Simulation summary

Formula  Symmetry  observed  Method  Remark  Result
MgPtAu2  I-4m2  -  r²SCAN  -  ΔHf -0.47 eV/atom
CeRu2Al10  Cmcm  -  r²SCAN  -  imaginary part of the interband dielectric function at 0.5 eV 52; imaginary part of the interband dielectric function at 0.75 eV 41; imaginary part of the interband dielectric function at 1 eV 33; imaginary part of the interband dielectric function at 1.25 eV 32; imaginary part of the interband dielectric function at 1.5 eV 32; imaginary part of the interband dielectric function at 2 eV 30
Sr2TiNbO6  P4/mmm  -  r²SCAN+U  -  wavelength of the dip in reflectivity 660 nm; reflectance at the dip minimum 0.0 %
RbPdH2F8  P-1  -  r²SCAN  -  ΔHf -1.71 eV/atom
La2Pd4InSn3  P-4m2  -  r²SCAN  -  Vzz at the La nucleus 3.55 ×10²¹ V/m²; La-site field-gradient asymmetry parameter 0.41; La quadrupolar coupling magnitude 17.7 MHz; max. NQR freq. (La) 3.72 MHz; Vzz at the In nucleus -5.98 ×10²¹ V/m²; In-site field-gradient asymmetry parameter 0.00
Na3Dy3PaS8  R-3m  -  HSE  4f levels left out  calculated minimum direct energy gap 1.72 eV
Y3CmZr4O14  R-3m  -  r²SCAN shifted to the HSE06 gap  -  direct absorption edge (α = 1 μm⁻¹) 4.79 eV; calculated absorption onset energy minus bandgap 0.84 eV; direct absorption edge (α = 10 μm⁻¹) 6.35 eV; α_dir(589 nm) 0.00 per μm; limiting efficiency of a 0.5-micrometre-thick solar cell based on the direct absorption spectrum 0.0 %
GaV2O5  C2/c  -  r²SCAN+U  -  electron DOS effective mass 2.3 m_0; effective density of states in the conduction band at 300 K 8.6e+19 cm^-3; splitting between the lowest CB and the next like-spin CB 0.23 eV; hole effective mass 3.0 m_0; m*_DOS,h 5.3 m_0; valence band effective density of states Nv at 300 K 3.1e+20 cm^-3
SrZnAs2  I4/mmm  -  r²SCAN  -  Zn quadrupolar coupling magnitude 2.89 MHz; max. NQR freq. (Zn) 0.866 MHz
tetragonal Al2S3  -  -  r²SCAN  -  occupation n_3p per Al atom 1.6; occupation n_3p per S atom 4.7; mean energy of the filled sulfur 3p states measured from the valence band edge -2.88 eV
pyrite CuS2  -  band gap 0 eV (pyrite, a metal, no gap)  HSE  -  calculated band gap 0.00 eV
K3Tl3PbBr8  R-3m  -  r²SCAN+rVV10  -  ΔHf -1.36 eV/atom
C22H32MnN12O10  P-1  -  HSE  -  calculated band gap 3.20 eV
K5HF4  C2/m  -  r²SCAN + SOC  -  VB spin splitting 0.00 meV; valence-band spin-splitting constant 0.00 eV Å; spin splitting ΔCB 0.00 meV; spin-splitting coefficient α for conduction electrons 0.00 eV Å
Ag2GaSbS4  Pmn2_1  -  r²SCAN shifted to the HSE06 gap  -  RI at 589 nm (along a) 3.59; index of refraction along b at a wavelength of 589 nm 2.68; refractive index along the c axis at 589 nm 2.85
TlPbBr3  R3c  -  HSE  -  calculated minimum direct energy gap 3.38 eV; calculated Eg^SOC 2.20 eV; calculated Eg^dir (with SOC) 2.22 eV
CeCo2As2  I4/mmm  -  r²SCAN  -  plasma frequency 2.94 eV; square root of the mean-square Fermi velocity 2.97 ×10⁵ m/s; interconnect figure of merit ρλ 21.6 ×10⁻¹⁶ Ω m²; ħω_p,min 2.92 eV; maximum Drude plasma frequency 2.98 eV; ρλ product along the best axis 21.4 ×10⁻¹⁶ Ω m²
BaSr2Al9  R-3m  -  r²SCAN  -  worst-axis resistivity scaling figure of merit ρ0 × λ 19.7 ×10⁻¹⁶ Ω m²
La2Y3N4  C2/m  -  r²SCAN  -  fractional change in magnetic moment per fractional change in volume -0.60; bulk modulus −V(∂P/∂V) 98.1 GPa
BaBi2Sb  P4/mmm  -  r²SCAN+rVV10  -  imaginary part of the interband dielectric function at 0.5 eV 83; imaginary part of the interband dielectric function at 0.75 eV 62; imaginary part of the interband dielectric function at 1 eV 46; imaginary part of the interband dielectric function at 1.25 eV 37; imaginary part of the interband dielectric function at 1.5 eV 24; imaginary part of the interband dielectric function at 2 eV 13
Ag3AuSn6  P2_1/c  -  r²SCAN  -  occupation n_5p per Sn atom 2.6; occupied Sn 5p band centre relative to EF -3.10 eV
Au6GaSi  P-1  -  r²SCAN  -  ΔHf 0.03 eV/atom
Sr3NbV2O9  P2  -  r²SCAN+U  -  C11 314 GPa; C12 105 GPa; C13 104 GPa; C22 307 GPa; C23 102 GPa; C33 317 GPa
N2TeS2  C2/m  -  r²SCAN+rVV10  -  volume 23.5 Å³ per atom
Co2Ni  Cmcm  -  HSE  -  calculated band gap 0.00 eV
Nb2CrCo3  R-3m  -  r²SCAN  -  ΔHf 0.00 eV/atom
ScHBrCl  P-6m2  -  r²SCAN+rVV10 shifted to the HSE06 gap  -  index of refraction at 589 nm for light polarized perpendicular to the c-axis 2.33; refractive index along the c axis at 589 nm 2.16
La2Pd4Sn3Sb  P-4m2  -  r²SCAN  -  nearest-neighbour Pd–Sn distance 2.62 Å; nearest-neighbour Pd–Sb distance 2.69 Å; nearest-neighbour La–Pd distance 3.47 Å
ScHf2Zr4Ti  P4/mmm  -  r²SCAN  metallic, and in good metals electrons carry most of the heat  B/G ratio 2.50; speed of longitudinal sound waves 4.27 km/s; speed of sound (transverse waves) 2.18 km/s; average sound velocity 2.44 km/s; Debye temperature (ΘD) 258 K; minimum lattice thermal conductivity κ_min 0.61 W/m-K
Y6C2TeS3  C2/m  -  r²SCAN  -  occupation n_4d per Y atom 2.0; occupation n_2p per C atom 3.4; occupied C 2p band centre relative to EF -2.11 eV; occupation n_5s per Te atom 1.6; occupied Te 5s band centre relative to EF -12.67 eV; occupation n_5p per Te atom 4.5
FrLiZnPo2  I-4m2  -  r²SCAN+rVV10  -  volume 33.7 Å³ per atom
Fe2Rh5Zn  I4/mmm  -  r²SCAN  -  rigidity modulus 85.2 GPa; Young's modulus 226 GPa; Poisson ratio 0.33; ρ_calc 10.7 g/cm3; bulk modulus −V(∂P/∂V) 217 GPa; universal anisotropic index 0.85